DFT results

## amorphous Si3N4 with surface densities of 4.3 NH2 and 4.3 NH per nm², reaction [C2H3O2]* + Ru(PhEt)(Et-chd) → [C2H3O2]Ru(PhEt)* + Et-chd (Ru(PhEt)(Et-chd) = (1-ethyl-1,4-cyclohexadiene)(ethylbenzene)ruthenium) at a full inhibitor layer of acetic acid (bound by AcOH + NH2* → C2H3O2* + NH3; 4.3 per nm²), surface cell area 1.16 nm², p = 10 Pa
transition-state theory on ωB97M-V//r²SCAN+rVV10 results
remark: not checked against measurements; crowded by its periodic images; from a constrained structure, not a true saddle; its edge-sharing tetrahedra may be unusually reactive; one patch of a glass that a learned potential made; the products lie above the transition state; the slab has a lower form; with estimated vibrations
log10 of the net rate per site in s⁻¹, ignoring competing reactions (150 °C): -19.3
log10 of the net rate per site in s⁻¹, ignoring competing reactions (250 °C): -15.4
log10 of the net rate per site in s⁻¹, ignoring competing reactions (350 °C): -12.8

## bare copper(111), reaction Ru(EtCp)2 → C14H17Ru* + H* (by C-H scission; Ru(EtCp)2 = bis(ethylcyclopentadienyl)ruthenium) at a full inhibitor layer of pyrrole (bound by pyrrole → C4H4N* + ½ H2; 4.0 per nm²), surface cell area 1.48 nm², p = 10 Pa
transition-state theory on rev-vdW-DF2//r²SCAN+rVV10 results
remark: not checked against measurements; a product has no bond to the surface, and might desorb; assumes that the H is carried off; with estimated vibrations
log10 of the net rate per site in s⁻¹, ignoring competing reactions (150 °C): -11.6
log10 of the net rate per site in s⁻¹, ignoring competing reactions (250 °C): -9.5
log10 of the net rate per site in s⁻¹, ignoring competing reactions (350 °C): -8.0

## clean Si(100)-p(2×2) with buckled dimers, reaction SiH3Cl → SiH3* + Cl*, surface cell area 1.18 nm², p = 10 Pa
transition-state theory on optB88-vdW//r²SCAN+rVV10 results
remark: r2SCAN+rVV10 missed its lab check on sticking probabilities; a lower path may exist; with estimated vibrations
log10 of the net rate per site in s⁻¹, ignoring competing reactions (150 °C): 3.4
log10 of the net rate per site in s⁻¹, ignoring competing reactions (250 °C): 2.9
log10 of the net rate per site in s⁻¹, ignoring competing reactions (350 °C): 2.6
log10 of the net rate per site in s⁻¹, ignoring competing reactions (450 °C): 2.3

## bare ruthenium(0001), reaction SiH3(NiPr2) → SiH2(NiPr2)* + H* (SiH3(NiPr2) = (diisopropylamino)silane) at a full inhibitor layer of butanethiol (bound by BuSH → C4H9S* + ½ H2; 5.7 per nm²), surface cell area 1.57 nm², p = 10 Pa
transition-state theory on r²SCAN+rVV10 results
remark: not checked against measurements; from a constrained structure, not a true saddle; the final products' energy is unknown; with estimated vibrations
log10 of the net rate per site in s⁻¹, ignoring competing reactions (150 °C): -54.8
log10 of the net rate per site in s⁻¹, ignoring competing reactions (250 °C): -44.5
log10 of the net rate per site in s⁻¹, ignoring competing reactions (350 °C): -37.5

## amorphous SiO2 with 4.1 OH per nm², reaction O-H* + RuCp2 → O-Ru(C5H5)* + CpH (RuCp2 = bis(cyclopentadienyl)ruthenium) at a full inhibitor layer of butylphosphonic acid (bound by BuPO3H2 + OH* → PC4H10O3* + H2O; 3.4 per nm²), 1.45 nm² cell, gas at 10 Pa
transition-state theory on rev-vdW-DF2//r²SCAN+rVV10 results
remark: not checked against measurements; a structure isn't fully relaxed; from a constrained structure, not a true saddle; one patch of a glass that a learned potential made; the final products' energy is unknown; the slab has a lower form; with estimated vibrations
log10 of the net rate per site in s⁻¹, ignoring competing reactions (150 °C): -74.6
log10 of the net rate per site in s⁻¹, ignoring competing reactions (250 °C): -60.5
log10 of the net rate per site in s⁻¹, ignoring competing reactions (350 °C): -50.9

## model of the native oxide film on cobalt, wurtzite CoO(0001) with bridging OH at a surface density of 5.7 nm⁻², reaction [C6H5N]H* + MoCl5 → [C6H5N]MoCl4* + HCl at a full inhibitor layer of aniline (bound by aniline + OH* → C6H6N* + H2O; 3.6 per nm²), surface cell area 1.40 nm², p = 10 Pa
transition-state theory on optB88-vdW//r²SCAN+rVV10 results
remark: not checked against measurements; from a constrained structure, not a true saddle; its electronic state is in doubt; the adsorbed precursor is ionized, so this holds only at about one per cell; the separated products may be too high; this method nearly closes the oxide's gap; with estimated vibrations
log10 of the net rate per site in s⁻¹, ignoring competing reactions (250 °C): 2.9
log10 of the net rate per site in s⁻¹, ignoring competing reactions (400 °C): 4.1
log10 of the net rate per site in s⁻¹, ignoring competing reactions (550 °C): 4.0

## clean (001) surface of C54-TiSi2, reaction Ru(cymene)(chd) → Ru(cymene)* + chd* (with further changes of bonds; Ru(cymene)(chd) = (1,3-cyclohexadiene)(p-cymene)ruthenium), surface cell area 1.57 nm², p = 10 Pa
transition-state theory on optB88-vdW//r²SCAN+rVV10 results
remark: r2SCAN+rVV10 missed its lab check on sticking probabilities; a higher saddle may lie on the way; crowded by its periodic images; its electronic state is in doubt; other bonds change too; the adsorbed molecule has a nearly broken bond; the slab has a lower form; with estimated vibrations
log10 of the net rate per site in s⁻¹, ignoring competing reactions (150 °C): 4.2
log10 of the net rate per site in s⁻¹, ignoring competing reactions (250 °C): 4.1
log10 of the net rate per site in s⁻¹, ignoring competing reactions (350 °C): 4.1
log10 of the net rate per site in s⁻¹, ignoring competing reactions (450 °C): 4.0

## bare W(110), reaction HfCpCl3 → Hf(C5H5)Cl2* + Cl* (HfCpCl3 = trichloro(cyclopentadienyl)hafnium) at a full inhibitor layer of aniline (bound by aniline → C6H6N* + ½ H2; 2.0 per nm²), 1.48 nm² cell, gas at 10 Pa
transition-state theory on optB88-vdW//r²SCAN+rVV10 results
remark: not checked against measurements; from a constrained structure, not a true saddle; the product can fall back, so it assumes a further step that takes 1 s; with estimated vibrations
log10 of the net rate per site in s⁻¹, ignoring competing reactions (150 °C): -5.8
log10 of the net rate per site in s⁻¹, ignoring competing reactions (250 °C): -7.5
log10 of the net rate per site in s⁻¹, ignoring competing reactions (350 °C): -8.7

## amorphous TiO2 surface bearing 4.1 OH groups per nm², reaction [C4H9S]* + MoCl5 → Cl* + [C4H9S]MoCl4 at a full inhibitor layer of butanethiol (bound by BuSH + OH* → C4H9S* + H2O; 2.7 per nm²), surface cell area 1.46 nm², p = 10 Pa
transition-state theory on r²SCAN+rVV10 results
remark: not checked against measurements; from a constrained structure, not a true saddle; one patch of a glass that a learned potential made; the adsorbed product is only the whole precursor, with a bridging ligand; the products lie above the transition state; the separated products may be too high; with estimated vibrations
log10 of the net rate per site in s⁻¹, ignoring competing reactions (250 °C): 4.1
log10 of the net rate per site in s⁻¹, ignoring competing reactions (400 °C): 4.1
log10 of the net rate per site in s⁻¹, ignoring competing reactions (550 °C): 4.0

## amorphous Al2O3 surface bearing 7.2 OH groups per nm², reaction O-H* + Hf(NMe2)4 → O-Hf(NMe2)3* + HNMe2 (Hf(NMe2)4 = tetrakis(dimethylamido)hafnium) at a full inhibitor layer of butylphosphonic acid (bound by BuPO3H2 + OH* → PC4H10O3* + H2O; 5.4 per nm²), surface cell area 1.11 nm², p = 10 Pa
transition-state theory on rev-vdW-DF2//r²SCAN+rVV10 results
remark: not checked against measurements; from a constrained structure, not a true saddle; one patch of a glass that a learned potential made; the final products' energy is unknown; the reference layer relaxed to a lower form; the slab has a lower form; with estimated vibrations
log10 of the net rate per site in s⁻¹, ignoring competing reactions (150 °C): -176.5
log10 of the net rate per site in s⁻¹, ignoring competing reactions (250 °C): -143.8
log10 of the net rate per site in s⁻¹, ignoring competing reactions (350 °C): -121.5

## bare molybdenum(110), reaction Ru(EtCp)2 → C14H17Ru* + H* (by C-H scission; Ru(EtCp)2 = bis(ethylcyclopentadienyl)ruthenium), surface cell area 1.12 nm², p = 10 Pa
transition-state theory on rev-vdW-DF2//r²SCAN+rVV10 results
remark: this method missed its lab check on sticking probabilities; crowded by its periodic images; the adsorbed molecule has a nearly broken bond
log10 of the net rate per site in s⁻¹, ignoring competing reactions (150 °C): 4.2
log10 of the net rate per site in s⁻¹, ignoring competing reactions (250 °C): 4.1
log10 of the net rate per site in s⁻¹, ignoring competing reactions (350 °C): 4.1
log10 of the net rate per site in s⁻¹, ignoring competing reactions (450 °C): 4.1

## amorphous WO3 with 4.1 × 10¹⁴ OH/cm² (model of W native oxide), reaction O-H* + Ru(EtCp)(NC4H4) → O-Ru(NC4H4)* + EtCpH (Ru(EtCp)(NC4H4) = (ethylcyclopentadienyl)(pyrrolyl)ruthenium), surface cell area 1.46 nm², p = 10 Pa
transition-state theory on optB88-vdW//r²SCAN+rVV10 results
remark: r2SCAN+rVV10 missed its lab check on sticking probabilities; a lower path may exist; one patch of a glass that a learned potential made; with estimated vibrations
log10 of the net rate per site in s⁻¹, ignoring competing reactions (150 °C): -11.4
log10 of the net rate per site in s⁻¹, ignoring competing reactions (250 °C): -6.4
log10 of the net rate per site in s⁻¹, ignoring competing reactions (350 °C): -4.9
log10 of the net rate per site in s⁻¹, ignoring competing reactions (450 °C): -3.9